First-principles data

PBEsol predicts that Na2Nb2Se3O (P3m1) (remark: doubtful) has an average ε∞ of 11.56 and a mean long-wavelength refractive index of 3.400.
HSE06+D3 predicts that monoclinic FeGaI6 (Cm) has a magnetization M of 0.62 Bohr magnetons per atom.